Calculated properties

- Cd₂SSe in P3m1, trigonal, (112̄0) face, 6.3 Å thick film: AM05 surface energy 0.33 J/m2